DFT results

When the As_In⁰ defect (site 5 of 5) in As₅GaIn₅P (P3m1) (36 atoms per supercell, pure elements as reference) is calculated with r²SCAN, the defect formation energy is 2.06 eV.